r2SCAN+rVV10 shifted to the HSE06 gap run on Ga2MgTeSe6 [C2/c] finished: n(0) = 3.21, electronic contribution to the dielectric constant = 10.3, real refractive index (589 nm) = 3.87, zero-frequency electronic birefringence Δn(0) = 0.147, 589 nm birefringence = 0.449, optical absorption edge at 1 μm⁻¹ (direct transitions only) = 1.59 eV
r2SCAN shifted to the HSE06 gap run on Na2CePmS4 [P2/m] finished: n(0) = 2.07, electronic contribution to the dielectric constant = 4.28, real refractive index (589 nm) = 2.13, zero-frequency electronic birefringence Δn(0) = 0.109, 589 nm birefringence = 0.127, Abbe no. = 21